When Sr<sub>3</sub>Ta<sub>2</sub>O<sub>8</sub> [R-3m] is calculated with DFT-r2SCAN, the gap slope with pressure is 37.6 meV/GPa, the theoretical gap slope with log volume is -2.96 eV, the theoretical least direct gap slope with log volume is -2.69 eV and the hydrostatic bulk modulus is 78.6 GPa. When Ni<sub>9</sub>Al<sub>2</sub>As [P4/mmm] is calculated with DFT-r2SCAN, the states at the Fermi level is 0.48 per eV per atom. When Ca<sub>2</sub>MgGa<sub>4</sub>Al<sub>3</sub> [P-4m2] is calculated with DFT-r2SCAN, the interband ε2 (3 eV) is 26 and the interband ε2 (5 eV) is 5.1. We ran r2SCAN+rVV10 shifted to the HSE06 gap on C<sub>5</sub>H<sub>5</sub>CdCl<sub>3</sub>N<sub>4</sub> [P2<sub>1</sub>/c] and found that its refractive index at long wavelengths is 1.79, its electronic permittivity is 3.21, its refractive index at 589 nm is 1.83, its birefringence at long wavelengths is 0.253, its birefringence at 589 nm is 0.280 and its Abbe number is 27.